Calculated properties

compound; symmetry; theory; refractive index at 589 nm (across c); refractive index at 589 nm (along c)
CsAl(SeO4)2; P-3; r2SCAN shifted to the HSE06 gap; 1.67; 1.65